Calculations on P42/mnm RuO2(100) on Cmcm Hf3AlN(001), fit 2 with r²SCAN+rVV10 yield a work of separation of 5.86 J/m², a shortest interfacial contact distance of 1.91 Å and a work function difference (film minus the substrate) of 2.09 eV.

Calculations on a film of BaS(100) on BaO(100) with r²SCAN+rVV10 yield a work of separation of 0.393 J/m², a shortest interfacial contact distance of 2.63 Å and a potential step due to the interface dipole of 0.630 eV.